When the reaction [C6H17N2Si]* + HfCp2Me2 → Me* + [C6H17N2Si]Hf(C5H5)2Me* (HfCp2Me2 = bis(cyclopentadienyl)dimethylhafnium) at a full inhibitor layer of bis(dimethylamino)dimethylsilane (bound by SiMe2(NMe2)2 → SiC6H17N2* + ½ H2; 1.9 per nm²) on clean (0001) facet of Ru (1.57 nm² cell) is calculated with r2SCAN+rVV10 (remark: an unconfirmed saddle), the q_Bader of the reacting Ru atom at the transition state is 0.02 e, the q_Bader of the reacting N atom at the transition state is -1.42 e, the q_Bader of the reacting Hf atom at the transition state is 2.15 e and the q_Bader of the reacting C atom at the transition state is -0.41 e.